HCHO_ad on the rhodium (111) facet already bearing Cp ligands at a surface density of 1.9 nm⁻², simulation cell of 1.57 nm² in the surface plane
functional: rev-vdW-DF2
nearest-neighbour C_ads–Rh_surf distance: 2.07 angstrom
nearest-neighbour O_ads–Rh_surf distance: 2.17 angstrom
C-H bond length of the adsorbed species: 1.10 angstrom
C-O bond length of the adsorbed species: 1.39 angstrom